First-principles data

Q: What does AFQMC on cohesion (against r²SCAN) give for MgAl2O4 (Cmcm)?
A: The AFQMC correction to the cohesive energy is -0.02 eV atom⁻¹.